Simulation summary

Calculations on ThCo3 (space group Cmcm) with r2SCAN yield a formation energy per atom of 0.06 eV atom⁻¹.